First-principles data

compound	space group	system	functional	result
Hf2SSe3	#164	P-3m1 order with 25% unlike pairs	PBE+D3(BJ)	unit-cell edge length a 3.688 angstrom; c 23.96 angstrom; volumetric mass density 7.366 g cm⁻³; average nearest-neighbor distance ⟨dNN⟩ 2.626 angstrom
Sn2NiAg5	#59	+1.6% biaxial strain in the (100) plane	PBEsol	unit-cell edge length a 4.571 angstrom; cell length b 5.838 angstrom; c 10.44 angstrom; volumetric mass density 9.964 g cm⁻³; average nearest-neighbor distance ⟨dNN⟩ 2.802 angstrom; minimum first-shell distance around Ag 2.783 angstrom